PtVS<sub>4</sub> (P2/m) | r2SCAN+rVV10 (remark: doubtful: it includes the strain energy of another functional's geometry) | formation energy: -0.71 eV/atom